Calculated properties

We ran PBEsol on ordered Zr₀.₂Ti₀.₈N (I4/m, tetragonal) (uniaxially strained by -4.5% along [100]) and found that its density of states N(E) averaged over approximately E_F ± 0.2 eV is 0.400 states/eV per atom, its strain energy per atom is 35.12 meV atom⁻¹ and its uniaxial stress (+ tensile, − compressive) is -26.39 GPa.